| compound | symmetry | method | average nearest-neighbor distance at the 12-coordinate Cd site [Å] |
|---|---|---|---|
| CdZn2CoMg2 | C2/m | r²SCAN | 2.842 |